crystal; space group; case; functional; remark; result
Mo6Co7; R-3m; -; DFT-r2SCAN; the magnetic order is undecided; "largest atom-resolved magnetic moment 1.91 Bohr magnetons; magnetisation μ_0M 0.81 T; unsigned degree of spin polarisation at E_F 13 %; ferromagnetic stabilization energy relative to the lowest competing magnetic order 3 meV per magnetic atom"
InNbO4; P2/c; (010) surface; the study of adsorption in HSE06+D4 (starting from r2SCAN's structures); -; E_ads of OH (HSE06+D4) 2.11 eV
double perovskite strontium aluminum tantalate; -; -; DFT-r2SCAN; -; "mass density 6.74 g/cm3; ΔE vs. competing phases -55 meV/atom; cohesive energy per atom 6.59 eV per atom"
Hg8Cd7PdO16 (mercury cadmium palladium oxide); C2/m, No. 12; -; DFT-PBEsol; -; "shear modulus 15 GPa; E 40 GPa"